formula	symmetry	system	functional	remark	result
C54 TiSi2	-	biaxially strained by -2.4% in the (001) plane	PET-OMAD-S (machine-learned potential)	-	strain energy 15.81 meV/atom; avg. in-plane stress (+ = tension) -8.072 GPa
1T-PtS2	-	-	rVV10	-	c33 34.63 GPa; c44 27.78 GPa; isotropic Poisson ratio (VRH) 0.225
SnGeSiN4	Pm, monoclinic	-	PET-OMat-S (machine-learned potential)	-	frequency of the lowest Γ-point optical mode (negative values denote imaginary frequencies) 79.54 cm^-1
ZrSe2	P-3m1, trigonal	-2% [1-100] uniaxial strain	DFT (LDA)	-	volume per atom 23.6 A^3/atom
Co2Pd2Ni	R3m, rhombohedral	-	DFT-PBEsol	-	formation energy 0.08 eV atom⁻¹
WMoTe4	P-6m2	+1.6% uniaxial strain along [1-100], other dimensions held	vdW-DF-cx	-	strain energy 2.946 meV/atom; σ (uniaxial, tension positive) 2.104 GPa
PdPt2	P-3m1, trigonal	-	DFT-r2SCAN	doubtful: it includes the strain energy of another functional's geometry	formation energy -0.01 eV atom⁻¹
NbMoSe4	-	freestanding sheet	DFT-PBE	-	formation energy -0.76 eV atom⁻¹
In2YAl3N6	Cm	+0.5% biaxial strain in the (001) plane	DFT-PBEsol	-	harmonic mean of the directional hole effective masses 1.374 m₀; strain energy 0.478 meV/atom; avg. in-plane stress (+ = tension) 1.264 GPa
WCu	P4/nmm	+0.8% biaxial strain in the (100) plane	PW91	-	D(E) averaged from about 0.2 eV below to about 0.2 eV above E_F 0.540 states/eV per atom; average band velocity magnitude at E_F 3.947 10⁵ m/s
RuP2	Pnnm	on the lattice of RuAs2	DFT-PBEsol	-	Voigt–Reuss–Hill shear modulus 107.8 GPa; Young's modulus (Voigt–Reuss–Hill average) 233.6 GPa; isotropic Poisson ratio (VRH) 0.083; longitudinal sound velocity v_l (polycrystalline) 6.600 km/s; isotropic aggregate V_S 4.450 km/s
BaAlSiH	P3m1, trigonal	-	DFT-PBE	-	formation energy -0.44 eV atom⁻¹